DFT results

Within PBEsol, a Ni substitutional on Fe (Ni$_{Fe}$) in tetragonal Mn$_{3}$FeAl$_{4}$ (space group P4/mmm) (1 out of 4) is found to have a lattice constant a of 2.784 Å, a lattice constant c of 12.75 Å, a mean distance from the doped site to its 8 nearest neighbours of 2.453 Å and a change in volume per atom of 1.138 %.

Ge2Si (space group C2221) was studied in r²SCAN, where its lattice constant a equals 8.275 Å, its lattice constant b equals 8.305 Å and its lattice constant c equals 6.969 Å.